Simulation summary

## Cr2MnAl in F-43m
r²SCAN results
volume: 14.1 Å³/atom

## Mo$_{4}$ThRb$_{4}$O$_{16}$ in C2/c, Nb-on-Mo substitution, Wyckoff position 8f (0.05, 0.25, 0.47), at the chemical potential limit most favorable to the defect
r2SCAN with HSE06 band edges results
remark: further charges may be stable
formation energy with Fermi level in mid gap: 1.04 eV

## Nb$_{7}$TaLi$_{8}$O$_{24}$ in R3, Ti-on-Nb substitution, 9b lattice site, (x, y, z) = (0.17, 0.83, 0.11), growth limit where this defect forms most easily
r2SCAN with HSE06 band edges results
remark: further charges may be stable
formation energy with Fermi level at valence band top (charge +3): -1.97 eV
formation energy with Fermi level at valence band top (charge +2): -0.85 eV
formation energy with Fermi level at valence band top (charge +1): 0.54 eV
formation energy with Fermi level at valence band top (charge 0): 1.98 eV
formation energy with Fermi level at valence band top (charge -1): 3.08 eV

## Sb2Te3 on BiBrTe
r2SCAN+rVV10 results
interface dipole: 0.005 eV

## half-Heusler BiNiY
r²SCAN results
electron polaron mass: 0.67 m_e

## AlBaSiH in P3m1
r²SCAN results
electron polaron mass: 0.46 m_e
hole polaron mass: 0.89 m_e

## AuAg$_{2}$RhBa$_{6}$ in P2$_{1}$/c
r²SCAN results
quadrupole coupling size (Au): 65.0 MHz
highest NQR line (Au): 36.7 MHz

## Cd$_{5}$OS$_{4}$ in I$\bar{4}$m2
r2SCAN with spin–orbit coupling results
remark: The undoped crystal's own electrons and holes change the coefficient by 10 μV/K or more up to 10¹⁸ per cm³ at 900 K, and the second set's often at heavier doping and lower temperature too. Those values hang on the gap, and on giving electrons and holes the same relaxation time. r2SCAN usually makes a gap too narrow. HSE06 gives these bands a gap of 1.73 eV
undoped Seebeck coefficient with scattering by density of states (600 K): -919 μV/K

## GeIrO$_{4}$ in Cmmm
r²SCAN results
field gradient Vzz (Ir): -20.0 ×10²¹ V/m²
field gradient's asymmetry (Ir): 0.32

## CaH2P2O7 in C2/c, at 300 K
r²SCAN results
lattice thermal conductivity: 3.6 W/(m K)
isotopically pure lattice thermal conductivity: 3.6 W/(m K)
lattice thermal conductivity in 100 nm grains: 2.7 W/(m K)
lattice thermal diffusivity: 1.8 mm²/s
heat capacity weighted anharmonic linewidth percent of frequency: 2.1

## U$_{3}$AgCs$_{2}$S$_{8}$ in Cm
r2SCAN+rVV10 results
mean Bader charge (Cs): 0.84 e
mean Bader charge (Ag): 0.49 e
mean Bader charge (U): 2.14 e
mean Bader charge (S): -1.07 e

## Ir$_{2}$Ba$_{4}$O$_{9}$ in P$\bar{3}$m1
r²SCAN results
field gradient Vzz (Ir): -6.02 ×10²¹ V/m²
field gradient's asymmetry (Ir): 0.00
quadrupole coupling size (Ir): 119 MHz
highest NQR line (Ir): 59.4 MHz

## chalcopyrite GaCuS$_{2}$, using the r²SCAN-relaxed structure
G0W0 and the Wannier-Mott model, for the lowest exciton, which may be dark or indirect results
remark: with the binding by the Wannier–Mott model
computed optical gap: 2.13 eV
measured: band gap = 2.4 eV

## Ta$_{2}$La$_{3}$N$_{5}$Se$_{2}$ in I4/mmm
HSE06 with spin–orbit coupling results
undoped conductivity over relaxation time (300 K): 2.1e-06 ×10¹⁸ per Ω m s

## Bi$_{2}$TeI in R$\bar{3}$m, mobile electrons
r2SCAN with spin–orbit coupling results
remark: The undoped crystal's own electrons and holes change the coefficient by 10 μV/K or more up to 10²⁰ per cm³ at 300 K, up to 10²⁰ at 600 K and up to 10²⁰ at 900 K, and the second set's often at heavier doping and lower temperature too. Those values hang on the overlap, and on giving electrons and holes the same relaxation time. r2SCAN can close a real gap. HSE06 gives these bands no gap
highest power factor over relaxation time (300 K): 2.7 ×10¹⁰ W/(m K² s)
highest power factor over relaxation time (600 K): 2.8 ×10¹⁰ W/(m K² s)
highest power factor over relaxation time (900 K): 5.7 ×10¹⁰ W/(m K² s)

## Cu$_{2}$PtMg$_{3}$ in P$\bar{3}$m1
r²SCAN results
field gradient Vzz (Pt): -1.42 ×10²¹ V/m²
field gradient's asymmetry (Pt): 0.00

## FePt in C2/m
r²SCAN results
field gradient's asymmetry (Fe): 0.29
field gradient Vzz (Pt): 4.22 ×10²¹ V/m²
field gradient's asymmetry (Pt): 0.90

## erbium pyrogermanate (Er$_{2}$Ge$_{2}$O$_{7}$), Sb-on-Ge substitution, defect formation energy minimized over growth conditions
r2SCAN with HSE06 band edges results
remark: further charges may be stable
formation energy with Fermi level in mid gap: 0.87 eV

## PdCuCl$_{4}$ in P$\bar{1}$
r2SCAN+rVV10 results
net moment: 0.00 μB/atom

## MgO in P63/mmc, electrons
HSE06 with spin–orbit coupling results
highest power factor over relaxation time (600 K): 6.7 ×10¹⁰ W/(m K² s)
highest power factor over relaxation time (900 K): 11 ×10¹⁰ W/(m K² s)

## Co$_{5}$Fe$_{5}$V$_{2}$Y in Imm2
r2SCAN with spin–orbit coupling results
orbital moments (spins along c, Y): -0.014 μB
orbital moments (spins along b, Y): -0.012 μB

## Ag(110)–single-layer InSe interface
r2SCAN+rVV10 results
change of vacuum level on adding the sheet: 0.041 eV

## WVSr$_{2}$O$_{6}$ in C2/m
r2SCAN+U shifted to the HSE06 gap results
refractive index at 589 nm (perpendicular to the ab plane): 1.85
refractive index at 589 nm (along b): 2.96
refractive index at 589 nm (along a): 3.38

## Sr2AuGe2 in C2/m
r²SCAN results
field gradient Vzz (Au): 44.8 ×10²¹ V/m²
field gradient's asymmetry (Au): 0.16
quadrupole coupling size (Au): 592 MHz
highest NQR line (Au): 297 MHz